r2SCAN+rVV10 predicts that wurtzite AlN with Li on 8.33% of the cation sites and Si on 16.7% of the cation sites (stress-free, one quasi-random Al36Si8Li4N48 cell) has a N effective coordination number of 3.8 and an average length of bonds to N of 1.860 Å.

r2SCAN+rVV10 predicts that planar-constrained hexagonal h-Ga0.75Sc0.25N with 12.5% of the cations replaced by B (zero pressure, one Ga30Sc12B6N48 SQS) has a N effective coordination number of 2.8 and an average length of bonds to N of 1.812 Å.

r2SCAN+rVV10 gives zinc-blende-type AlN alloyed with Ca and Hf at cation fractions of 16.7% and 16.7%, respectively (zero pressure, one Al32Ca8Hf8N48 SQS) a N effective coordination number of 3.5 and an average length of bonds to N of 1.947 Å.

r2SCAN+rVV10 predicts that planar-constrained hexagonal h-Al0.67Sc0.33N with 16.7% of the cations replaced by La (epitaxially strained to the (0001) plane of the wurtzite phase at -1% biaxial strain, single Al24Sc16La8N48 SQS) has a N effective coordination number of 3.1 and an average length of bonds to N of 1.941 Å.

r2SCAN+rVV10 predicts that planar-constrained hexagonal h-Al0.75Sc0.25N with 2.08% of the cations replaced by Y (zero pressure, one Al35Sc12YN48 SQS) has a N effective coordination number of 4.6 and an average length of bonds to N of 2.002 Å.

r2SCAN+rVV10 predicts that rs-AlN with 16.7 cation% Ca and 8.33 cation% Ta (zero pressure, one Al36Ca8Ta4N48 SQS) has a N effective coordination number of 5.1 and an average length of bonds to N of 2.059 Å.

r2SCAN+rVV10 predicts that Zn-Hf co-doped h-BN-like GaN (12.5% Zn, 12.5% Hf of cation sites), constrained to be planar (zero pressure, one Ga36Zn6Hf6N48 SQS) has a N effective coordination number of 3.7 and an average length of bonds to N of 1.976 Å.

r2SCAN+rVV10 gives planar-constrained hexagonal h-Al0.75Sc0.25N with 8.33% of the cations replaced by Ga (epitaxially strained to the (0001) plane of the wurtzite phase at -3% biaxial strain, single Al32Sc12Ga4N48 SQS) a N effective coordination number of 3.0 and an average length of bonds to N of 1.805 Å.